When the neutral Ti vacancy (site 2 of 2) in ordered Zr0.25Ti0.75Si2 (#38) (36-atom cell, from the pure elements) is calculated with r2SCAN, the E_form is 2.93 eV.

When Bi2Sb4Se6Te3 (#12) is calculated with r2SCAN, the orientationally averaged effective hole mass (harmonic average) is 0.313 mₑ.

We ran MACE-MPA-0 (machine-learned potential) on a neutral Cl-on-P antisite in Ba2PCl (R-3m) (28-atom cell, from the pure elements) and found that its E_form is -1.21 eV.

When the (001) surface of C49 TiSi2 (Cmcm) (5.3 Å film) is calculated with LDA, the E_vac − EF is 4.69 eV. As measured, TiSi2 (Fddd) has a work function of 4 eV.

When MgCuO2 (P21/m) is calculated with MACE-MPA-0+D3(BJ) (machine-learned potential), the formation energy is -1.75 eV/atom.

When the (11-20) surface of MgZn3O4 (P3m1) (6.5 Å film) is calculated with r2SCAN (remark: doubtful: it includes the strain energy of another functional's geometry), the surface formation energy is 1.26 J m⁻².

When the (110) surface of Cr2In (I4/mmm) (8.5 Å film) is calculated with r2SCAN, the E_vac − EF is 4.73 eV.

We ran r²SCAN+rVV10 on the neutral O vacancy in B1 MgO (32-atom cell, O-rich) and found that its E_form is 7.67 eV.

When Cs2PdI6(100) (#139) (13.3 Å film) is calculated with r2SCAN, the average nearest-neighbor distance is 2.977 Å, the film thickness (nucleus to nucleus) is 12.78 Å and the minimum atomic pair distance r_min is 2.655 Å.

When Si at the Al position in TiCuAl4 (#139) (1 in 16) is calculated with PBEsol, the substitution energy is -0.66 eV.

We ran PBE on a (0001) film of Mg3Au (about 13 Å thick, with Hg for the outermost Mg) and found that its E_vac − EF is 4.19 eV.

When a 2D form of GaTe is calculated with PBE, the VBM depth below vacuum is 5.08 eV.

We ran PET-OMAD-S+D3(BJ) (machine-learned potential) on NaCuCl2 (P3m1) and found that its single-crystal elastic constant C11 is 46.69 GPa, its single-crystal elastic constant C12 is 36.31 GPa, its single-crystal elastic constant C13 is 28.62 GPa, its single-crystal elastic constant C33 is 62.27 GPa and its single-crystal elastic constant C44 is -13.27 GPa.

When L11 CoPt(11-20) (#166) (5.3 Å film) is calculated with LDA, the DOS within ~0.2 eV of EF is 1.356 states/eV per atom, the spin polarization near the Fermi level is -71.22 % and the highest spin moment of any atom is 1.990 μB.

When the (11-20) surface of Hg2STe (R3m) (4.3 Å film) is calculated with LDA, the conduction band minimum below the vacuum level is 4.14 eV.

When TiSiN2O (#9) is calculated with PBEsol, the a-axis length is 9.548 Å, the unit-cell parameter b is 5.806 Å, the c-axis lattice parameter is 5.087 Å and the β (conventional cell) is 90.11 °.